Computed values

Task: estimate the HSE06 result for In2AlGaSe4 (space group Cm).
Answer: average volume per atom 28.3 Å³ per atom

Q: What does HSE06 give for NbWSi (space group Pnma)?
A: The average volume per atom is 15.4 Å³ per atom.